When RbGeBr3 (perovskite) is measured, the band gap is 2.74 eV. With GW (G0W0 from r²SCAN), we obtain for rhombohedral RbGeBr3 in R3m (start: r²SCAN) a calculated VBM–CBM gap of 1.85 eV.
Calculations on tetragonal Pd2AgH2 (palladium silver hydride) in I4/mmm with DFT (PBEsol) yield a volume per atom of 10.1 Å^3/atom.
Calculations on tetragonal NaBaOI in P4/nmm with rev-vdW-DF2 yield a formation enthalpy of -1.79 eV/atom.
With PBEsol with the coupling to phonons, we obtain for orthorhombic LuGe3 (lutetium germanide) in Cmcm an electronic specific heat coefficient γ of 4.43 mJ/(mol K²).
Calculations on triclinic Hg2HfCl6 (mercury hafnium chloride) in P-1 with rev-vdW-DF2 yield a formation enthalpy of -1.37 eV/atom.
With r²SCAN+rVV10, we obtain for tetragonal BaPb4S5 (barium lead sulfide) in I4/m an electron effective mass of 0.33 m_e.
With DFT (r2SCAN), we obtain for Li6GeSi2O9 in Cmc21 a r2SCAN electronic dielectric constant of 2.66.
Calculations on tetragonal LiTlCl4 (lithium thallium chloride) in I-4 with r²SCAN, of the electrons alone, at long wavelengths yield an optical birefringence of 0.022 and an index of refraction (n) of 1.772.